Computed values

At the MS1 level, Cu$_4$S$_3$O (No. 121) (at 2.5 GPa) shows a volume of 15.5 Å³/atom. According to DFT-HSE06, VPt5 (Cmmm) has a density of states within about 0.2 eV of the Fermi energy of 0.565 states/eV per atom, a degree of spin polarisation around E$_F$ of 23.31 % and a maximum local spin moment of 1.900 μ_B.